First-principles data

According to HSE06, interstitial Ru in zinc-blende CdS [F-43m] (remark: a lower state may be missing; less sure for a partly filled d or f shell; this method missed its lab check) has a charge-state transition level (+2/+1) referenced to the VBM of 0.97 eV, a charge-state transition level (+2/+1) under the CBM of 1.14 eV, a charge-state transition level (+1/0) referenced to the VBM of 2.04 eV and a donor ionization energy (+1/0) of 0.07 eV. At the RPBE level, the L12 Al3Sc(111) / MnP-type NiSi(010) junction (listed from the bottom up, strained by up to 1.9%, each crystal's close-packed rows turned from the last one's by 14°) (remark: the same calculation in r2SCAN missed its lab check; an idealized interface) shows a Wad (NiSi on Al3Sc) of 2.19 J/m2. According to PBE0-D3(BJ)//ωB97X-D3(BJ), the gas-phase ion-pair formation e⁻ + GeF(dmamp) → GeF⁻ + dmamp⁺ (rearranged) + e⁻ (dmamp: 1-dimethylamino-2-methyl-2-propoxo) (remark: not checked against measurements) has a thermochemical threshold at 0 K of 8.32 eV. According to LAK + Boltzmann transport with a constant mean free path, WPt2 [Immm] (r2SCAN structure, axes a < b < c) (remark: not checked against measurements) has a transverse orbital magnetoresistance Δρ/ρ at Bλ = 100 T nm (averaged over three axes) of 0.60 %, a transverse orbital magnetoresistance Δρ/ρ at Bλ = 1000 T nm (averaged over three axes) of 25 %, a longitudinal orbital MR ratio [ρ(B) − ρ(0)]/ρ(0) at Bℓ = 100 T nm, three-axis mean of 0.36 % and a longitudinal orbital MR ratio [ρ(B) − ρ(0)]/ρ(0) at Bℓ = 1000 T nm, three-axis mean of 13 %. According to r2SCAN on HSE06 geometries, a nickel-on-hafnium substitution (NiHf) in m-hafnium oxide (charge -2, spin 1, about C1 symmetry, nucleus: O with 3 Hf at 2.08 to 2.20 Å and 1 Ni at 2.30 Å, 2.3 Å from the atom with the most spin) (remark: in a test radical the isotropic part was over 25% off the all-electron value) has an isotropic ¹⁷O hyperfine constant A_iso of -11.3 MHz and an anisotropic ¹⁷O hyperfine coupling constant b (A∥ = a + 2b) of -3.16 MHz. According to ωB97M-V/SMD//B3LYP-D4 with 12 explicit outer waters plus a DLPNO-CCSD(T) correction found without them, the aqueous equilibrium C5H9NO2 ⇌ C5H8NO2⁻ + H⁺ (ligand, in any protonation state: L-prolinate) (remark: the method's mean absolute error on like measurements is 1.0 log units) has a −log Ka at 25 °C of 10.5. At the transition-state theory on ωB97M(2)//PBE0-D3(BJ) level, the gas-phase reaction SeI2 + H2O → SeI(OH) + HI (remark: not checked against measurements; the barrier from the reactants' complex may be much higher) shows a log10 of the rate per molecule in s⁻¹ at a co-reactant partial pressure of 100 Pa and 200 °C of -11.6, a log10 of the rate per molecule in s⁻¹ at a co-reactant partial pressure of 100 Pa and 300 °C of -9.2 and a log10 of the rate per molecule in s⁻¹ at a co-reactant partial pressure of 100 Pa and 400 °C of -7.4. According to r2SCAN, an O atom (bonded to 3 Ga; 3.66 Å from the defect) at interstitial H (charge -1; as H on metal; nearest metals Ga at 1.5 Å, Zn at 2.7 Å, Ga at 2.8 Å, Ga at 3.0 Å and In at 3.0 Å) in amorphous InGaZnO4 with a low mass density of 5.24 g cm⁻³ (remark: not checked against measurements; a learned potential made the glass; usually not the lowest form at this charge; without the cell's charged background, about 0.2 eV higher per unit of positive charge; with the core hole its sign may differ) has an O 1s XPS binding energy shift (initial-state approximation) referenced to the mean of all O sites in the defect-free film of 0.77 eV and a defect-induced initial-state shift in the O 1s binding energy of the same atom of 0.30 eV. According to PBEsol (partly with r2SCAN force constants) + T-matrix and Boltzmann transport, a tin-on-carbon substitution (SnC) in 4H-silicon carbide (polytype 4H, site C_h, q = +2, N_def = 1E20 cm^-3, carrier scattering excluded) (remark: the same calculation in r2SCAN missed its lab check on dopants that give free carriers; the defect's scattering is probably a little low; rough, as its electronic state depends on the k-points; the force constants are rough; sensitive to a small gap between the defect's levels) has a κL (⊥ c, 300 K) of 96.8 W/(m·K) and a κL ∥ c at room temperature of 96.7 W/(m·K). According to r2SCAN, H_i in a-Ga-Zn-O (Ga:Zn = 1:1) (total charge -1, hydroxyl O with neighbours Ga (1.87 Å) and Zn (2.01 Å), 2.12 Å between H and the next O) (remark: a learned potential made the glass; this method's wavenumbers just missed their lab check) has a harmonic wavenumber of the O–H stretching mode of 3697 cm⁻¹, a r(O–H) of 0.967 angstrom and a Bader charge on H of 0.58 e. At the r2SCAN+rVV10 level, NH2 adsorbed on AlN(0001), with NH2 on three in four of the top Al atoms and NH3 on the rest (coverage 1.00 per nm², intact) (remark: not checked against measurements; the slab has an unscreened polarization field) shows an adsorption energy E_ads (negative = exothermic) of -0.23 eV. According to RPBE on rescaled r2SCAN geometries, a free-standing (110) slab, 0.27 nm thick, of cubic iridium (Ir) [Fm-3m] (number of atomic layers: 2, T: 300 K, transport axis: [001]) (remark: not checked against measurements) has a Sharvin conductance per width GSh/W at a Fermi-level offset of -0.2 eV of 4.53 G₀/nm, a Sharvin conductance per width GSh/W at a Fermi-level offset of -0.1 eV of 4.34 G₀/nm, a Sharvin conductance per width GSh/W at a Fermi-level offset of +0.1 eV of 5.04 G₀/nm and a Sharvin conductance per width GSh/W at a Fermi-level offset of +0.2 eV of 5.44 G₀/nm. At the transition-state theory on RPBE//r2SCAN+rVV10 level, the reaction O-H* + GaMe3 → O-GaMe2* + CH4 (first ligand exchange) on mixed OH- and H-terminated Si(100)-(2×1), one of each on every dimer, OH all on one side of the dimer row (slab model with a 1.18 nm² lateral cell) (remark: r2SCAN+rVV10 missed its lab check on barriers) shows a log10(rate/s⁻¹) per free site from the gas at 1 Torr, 100 °C of -9.8, a log10(rate/s⁻¹) per free site from the gas at 1 Torr, 200 °C of -7.7, a log10(rate/s⁻¹) per free site from the gas at 1 Torr, 300 °C of -6.3 and a log10(rate/s⁻¹) per free site from the gas at 1 Torr, 400 °C of -5.3. According to harmonic transition-state theory on rev-vdW-DF2, the reaction Mo((CH3)3CN)(N(CH3)2)* → Mo(N(CH3)2)* + (CH3)3CN* on Si-terminated tetragonal MoSi2(112) (remark: this method missed its lab check on barriers; an earlier saddle may be higher; the saddle is mainly another motion than the bond's breaking) has a log10 k_fwd (s⁻¹) at 200 °C of -1.9, a log10 k_fwd (s⁻¹) at 300 °C of 0.6, a log10 k_fwd (s⁻¹) at 400 °C of 2.4 and a log10 kb (s⁻¹ per site, unit coverages) at 300 °C of 1.8. According to HSE06 on r2SCAN geometries, a Zn atom (neighbours O at 1.95, 1.99, 2.00 and 2.05 Å; H at 1.69 Å; nearest metal Zn at 2.96 Å; 1.69 Å from the defect) at interstitial H (charge 0; as H on metal; nearest metals Zn at 1.7 Å, In at 2.0 Å, Zn at 3.1 Å, In at 3.2 Å and Ga at 3.3 Å) in amorphous 2:1:2 indium-gallium-zinc oxide (remark: a learned potential made the glass; the structure isn't a minimum in HSE06; the isotropic part lacks core polarization; this form is never the stable one in HSE06) has a ⁶⁷Zn Fermi contact coupling constant of -60.6 MHz, a smallest-magnitude principal component of the zinc-67 hyperfine interaction of -40.8 MHz, a ⁶⁷Zn hyperfine principal value (intermediate in magnitude) of -61.0 MHz and a ⁶⁷Zn HFC tensor principal value of greatest magnitude of -80.0 MHz. At the PBE0-D3(BJ) level, the gas-phase reaction SnBr3 → SnBr2 + Br shows a d(Sn-Br) to the leaving ligand in the reactant of 2.489 angstrom, a total Wiberg-Mayer bond index to the leaving ligand of 0.93, a relaxed bond force constant k_relaxed for the bond that dissociates of 167 N/m, a q_Bader(LG), reactant (LG = leaving group) of -0.45 e and a De to unrelaxed fragments of 171 kJ mol⁻¹. According to optB88-vdW//r2SCAN+rVV10, the reaction C6H6N* + H2 → aniline + H* at a full inhibitor layer of aniline (bound by aniline + OH* → C6H6N* + H2O; 2.7 per nm²) on amorphous TiO2 with 4.1 OH/nm² (1.46 nm² of surface per supercell) (remark: r2SCAN+rVV10 missed its lab check on layers' densities and losses; one patch of a glass that a learned potential made) has an activation energy from the adsorbed state of 1.20 eV, an apparent activation energy relative to the separated reactants of 1.01 eV, a reaction energy from the separated reactants to the adsorbed products of 0.29 eV, an overall reaction energy, separated reactants to separated products of 1.61 eV and a reaction energy for desorption of the gaseous product of 1.32 eV. According to r2SCAN + spin-orbit coupling + Boltzmann transport with a constant mean free path, tetragonal BaRh2Ge2 [I4/mmm] (r2SCAN lattice parameters and atomic positions) (remark: the same calculation in r2SCAN missed its lab check; the mean Hall coefficient's sign depends on the scattering that is assumed) has an ordinary RH (B ∥ a, B → 0, 295 K) of 7.65 ×10⁻¹⁰ m³/C, an initial slope dρ_H/dB of the ordinary Hall resistivity at 295 K for B ∥ c (negative if electron-like) of -18.6 ×10⁻¹⁰ m³/C and an ordinary Hall effect (OHE) coefficient averaged over orientations at 295 K (weak field, negative for electrons) of -1.09 ×10⁻¹⁰ m³/C. According to r2SCAN+rVV10, a surface O atom (bonded to Si; accepting an H bond from N, accepting an H bond from O; 0.1 Å below the adsorbate-free surface's top heavy atom) beside reacted NEt3 (turned into C6H16N (with H from the slab, with no bond to the surface)) on amorphous SiO2 with 4.1 OH groups/nm² (surface concentration Γ = 0.69 nm⁻²) (remark: one small patch, and a learned potential made the glass; the surface is metastable, as it has a lower form; other products may be lower) has an interatomic distance between bonded O and Si atoms of 1.57 angstrom, a H···A hydrogen-bond length (accepted from O) of 1.46 angstrom and a H···A hydrogen-bond length (accepted from N) of 1.58 angstrom. According to HSE06, Sn at the S site of monolayer PdS2 in the pentagonal phase (free-standing) (remark: depends on the cell's size; a hybrid suits the metal reservoir poorly; not checked against measurements) has a formation energy when neutral (from α-Sn and α-S) of 1.22 eV. At the DD-r2SCAN level, a ruthenium-on-zirconium substitution (RuZr) in monoclinic zirconia [P2_1/c] (total spin moment of 3 μB in the +1 charge state and 2 μB in the 0 charge state) (remark: such values missed their lab check) shows an Eem for electron capture at q = +1 (vertical, if radiative) of 2.86 eV and an E_abs for electron photoemission to the conduction band from q = 0 (vertical) of 4.56 eV. At the scalar-relativistic LDA level, an isolated pair of neutral Ge and Cd atoms (lowest electronic state found, relative to the separate atoms) (remark: not checked against measurements) shows an interatomic potential at 0.3 Å of 9428.4 eV, an interatomic potential at 0.4 Å of 4433.3 eV, an interatomic potential at 0.45 Å of 3169.0 eV, an interatomic potential at 0.5 Å of 2251.6 eV, an interatomic potential at 0.6 Å of 1214.8 eV and an interatomic potential at 0.7 Å of 713.9 eV. At the r2SCAN+rVV10 level, the reaction PH3(g) → PH2* + H* (dissociative adsorption) at the two atoms of one dimer (bare Si and bare Si) on clean Ge(001)-2×1 terminated by a monolayer of Si (slab model with a 2.56 nm² lateral cell) (remark: not checked against measurements) shows an adsorption energy before reaction (negative if bound) of -1.27 eV and a reaction energy ΔE, separated reactants → product of -2.41 eV. At the RPBE on rescaled r2SCAN geometries level, a free-standing 0.72 nm thick (100) film of Cu [Fm-3m] (4 atomic layers, with 7.8 H atoms/nm² adsorbed in an ordered layer on the top face) shows a DOS(EF) normalised by the number of atoms in the conductor of 0.280 states/(eV atom). According to scalar-relativistic CCSD(T), an isolated neutral Ge–Y atom pair (lowest state found, impact parameter b = 0, vs. Ecm) (remark: not checked against measurements; less sure, as one determinant describes the pair poorly) has a minimum interatomic separation R_min in a collision at 10 eV of 1.640 angstrom. According to PBEsol on rescaled r2SCAN geometries, a free-standing (0001) slab, 1.71 nm thick, of hexagonal ruthenium (Ru) [P6_3/mmc] (thickness: 8 atomic layers, adsorbate: F (ordered, top side only), coverage: 7.9 atoms/nm²) has a DOS(EF) normalised by the number of atoms in the conductor of 0.917 states/(eV atom). At the r2SCAN level, an O atom (neighbours In at 2.08 Å (which has 4 O), In at 2.12 Å (6 O), Zn at 2.24 Å (5 O), In at 2.25 Å (6 O); 2.97 Å from the defect) at an O vacancy (charge +1; the missing O was bonded to 3 In; nearest metals In at 1.8 Å, In at 2.0 Å, In at 2.2 Å, In at 3.6 Å and In at 3.6 Å) in non-crystalline In-Zn oxide of metal composition In:Zn = 5:1 (remark: not checked against measurements; a learned potential made the glass; this form is never the stable one in HSE06) shows an A_iso(¹⁷O) of -22.9 MHz, a principal value of A(¹⁷O) with the smallest magnitude of -11.7 MHz, a ¹⁷O hyperfine tensor eigenvalue of second-largest magnitude of -11.9 MHz and a principal value of A(¹⁷O) with the largest magnitude of -45.1 MHz. At the r2SCAN level, Yb-substituted wurtzite GaN (8.33% cation-site substitution) (zero stress, one Ga44Yb4N48 SQS supercell, best unconstrained minimum-energy path found for switching 48 f.u.) (remark: not checked against measurements) shows a polarization reversal barrier of 98.1 meV per formula unit. At the PBEsol with a finer k-mesh on r2SCAN+rVV10 geometries level, a short-circuited Hf(0001)/HfO2(001)/Hf(0001) capacitor with a polar Pca2_1 film (abrupt-interface single-domain slab with 8 cation planes, film lattice imposed in plane on hcp Hf, zero of polarization at cubic fluorite) (remark: the same calculation in HSE06 missed its lab check; the electrode is strained by up to 5.6%) shows an electron injection barrier at the electrode from which the polarization points away of 1.02 eV, an n-type Schottky barrier with polarisation pointing towards the interface of 1.45 eV, a hole Schottky barrier height with polarization pointing away from the interface of 3.39 eV and a φBp at the interface where P points from the film into the electrode of 2.97 eV. At the PBE0-D3(BJ)/SMD//B3LYP-D4 level, the aqueous cleavage of the Hf-N bond of Hf(NH2)3-NHHf(NH2)3 (a cluster model of a nitrogen-rich nitride of Hf) by HF2⁻ (pathway with the entering group first bound to the metal, at 1 M etchant with 3 more explicit waters) (remark: this method missed its lab check; in ωB97M-V/SMD it lies below a neighboring minimum, so is no barrier from that side; includes the metal's uptake of water; the metal may hold too few waters; forms with a further bridge, which can be much lower, were left out) shows a G(TS1) − G(separated reactants) for Hf–F formation at 25 °C of -299.7 kJ mol⁻¹. According to ωB97M-V/C-PCM//B3LYP-D4, the aqueous-phase oxidation of Si(SiH3)(OH)2-SiH3 (a model cluster for silicon) by HO2⁻ at the Si-Si bond (3 extra explicit H2O, [etchant] = 1 M, multistep oxidation pathway) (remark: this method missed its lab check) has a maximum Gibbs energy rise from the reactants or any minimum to a later transition state at 25 °C of 30.4 kJ mol⁻¹ and a log10 of the per-bond transition state theory rate in s⁻¹ at 25 °C in 1 M etchant of 7.5. At the optB86b-vdW on r2SCAN geometries level, a silicon substitutional (SiTa) in tetragonal tantalum (Ta) [P4_2/mnm] (most stable of the symmetry-inequivalent sites) (remark: not checked against measurements) shows an E_sol(Si) vs. bulk Si of -1.30 eV.